NbCo intermetallic in Pm-3m (-0.5% uniaxial strain along [111]) was studied in PBEsol, where its magnetic moment per atom equals 0.00 μ_B/atom.
Within PBE, MnNi<sub>3</sub>C<sub>3</sub> (manganese nickel carbide) in Pnma is found to have a magnetic moment per atom of 0.00 μ_B/atom.
Within PBE, BaTiN2 in P-6m2, no. 187 (remark: doubtful) is found to have a magnetic moment per atom of 0.17 μ_B/atom.
RhCo intermetallic in Pm-3m was studied in PBE, where its magnetic moment per atom equals 1.59 μ_B/atom.
Rb<sub>2</sub>VPAs in Immm was studied in PBE, where its magnetic moment per atom equals 0.40 μ_B/atom.
Within RPBE+D3(BJ), GdOBr in P4/nmm is found to have a magnetic moment per atom of 2.33 μ_B/atom.
Cd<sub>3</sub>NiCr<sub>8</sub>O<sub>16</sub> (cadmium nickel chromium oxide) in Cm was studied in r2SCAN, where its magnetic moment per atom equals 0.07 μ_B/atom.
NbMnC (niobium manganese carbide) in Pnc2 (+3.6% uniaxial strain along [001]) was studied in PBE, where its magnetic moment per atom equals 0.54 μ_B/atom.
HfTiV2O8 in Cmm2 (-1% biaxial strain in the (010) plane) was studied in PBEsol, where its magnetic moment per atom equals 0.17 μ_B/atom.
Within PBE, MnTaP2 in P-3m1 (on the lattice of MnVP2) is found to have a magnetic moment per atom of 0.39 μ_B/atom.
AgMnRhO4 in Imma was studied in r2SCAN, where its magnetic moment per atom equals 0.43 μ_B/atom.
Within PBEsol, BaCaRu<sub>2</sub>O<sub>6</sub> (barium calcium ruthenium oxide) in I-42m is found to have a magnetic moment per atom of 0.32 μ_B/atom.